Compound & Space group & System & observed & Functional & Result \\
\hline
WMo2Si6 & C222 & +3% biaxial strain in the (010) plane, other dimensions held & - & PET-OMat-S (machine-learned potential) & elastic strain energy 35.49 meV atom⁻¹; average of the two in-plane principal stresses (tension taken as positive) 13.11 GPa \\
Co1 Cu1 & P-3m1, no. 164 & - & - & EAM (force field) & compression modulus 144 GPa \\
MnZn3 & P63/mmc & +1% uniaxial strain along [1-100] & - & PBEsol & average transverse strain -0.298 % \\
Ag1 Cu1 Ir1 Ru1 & P4mm, no. 99 & - & - & PBEsol & ρ$_{0λ}$ within the basal plane 8.205 10⁻¹⁶ Ω m²; bulk resistivity × MFP, c direction 17.06 10⁻¹⁶ Ω m² \\
Ca1 Cr1 Mo1 O6 & P312, no. 149 & at the lattice parameters of CaTiMoO$_6$ & - & LAK & magnetic moment 0.2 μ_B/atom \\
Hf1 N3 Zr2 & I4/mmm, no. 139 & - & - & PBE & density of states within about 0.2 eV of the Fermi energy 0.308 states/eV per atom \\
O4 Sn1 Zn3 & P3m1, no. 156 & - & - & PBE & ΔE$_f$ -1.3 eV per atom \\
N4 Nb2 Ti1 Zr1 & R3m, no. 160 & (0001) in-plane biaxial strain of -2% & - & PBEsol & calculated VBM–CBM gap 0.0 eV \\
S1 Se3 Sn2 & P-3m1, no. 164 & uniaxial strain ∥ [1-100]: -1% & - & HSE06@PBE & calculated E$_g$ (direct) 1.467 eV \\
Ge1 O3 Sn1 & Amm2, no. 38 & - & - & r2SCAN & calculated VBM–CBM gap 1.5 eV \\
Hg1 La1 & Pm-3m, no. 221 & at the lattice parameters of LaZn & - & PBE & density of states within about 0.2 eV of the Fermi energy 1.259 states/eV per atom; mean Fermi speed 4.010 10⁵ m/s \\
Cr1 Na1 Se2 & R-3m, no. 166 & uniaxial [1-100] strain of +1.5%, laterally clamped & unstrained Cr1 Na1 Se2 (R-3m): ordered moment 2.36 μB (for Cr, powder neutron diffraction) & PBEsol & maximum local spin moment 2.806 μ_B; elastic strain energy 1.316 meV atom⁻¹; σ (uniaxial, tension positive) 1.622 GPa \\